Calculated properties

At the r²SCAN+rVV10 level, an unsupported (-101) nanosheet comprising 8 cationic layers of m-Hf0.5Zr0.5O2 (P21/c) (cations ordered in alternating Hf and Zr planes, 3 H2O per surface, in-plane cell area 35 Å²) (remark: not checked against measurements) shows an energy relative to the bulk monoclinic (P21/c) phase and free H2O at 0 K of -73.9 meV per cation.
According to r²SCAN+rVV10, a free-standing (001) film of 8 cation layers cut from monoclinic (P21/c) ZrO2 (with 2 H2O taken up on each face per 27 Å² cell) (remark: not checked against measurements) has an energy relative to the bulk monoclinic (P21/c) phase and free H2O at 0 K of -10.9 meV per cation.
At the r²SCAN+rVV10 level, a free-standing HfO2 slab (parent phase: antipolar orthorhombic Pbca, orientation: (001), cation layers: 6) (reference cell for hkl: 10.0 × 5.2 × 5.0 Å, adsorbate loading per face: 2 H2O per 52 Å²) (remark: not checked against measurements) shows an energy relative to the bulk monoclinic (P21/c) phase and free H2O at 0 K of 296.1 meV per cation and an energy of the crystal that it was cut from relative to the bulk monoclinic (P21/c) phase of 24.0 meV per cation.